{"compound": "Na2VF6", "space_group": "C2/m", "method": "PBE", "closest interatomic contact involving vanadium [Å]": 1.853}
{"compound": "VPO5", "space_group": "C2/c", "method": "PBEsol", "closest interatomic contact involving vanadium [Å]": 1.796}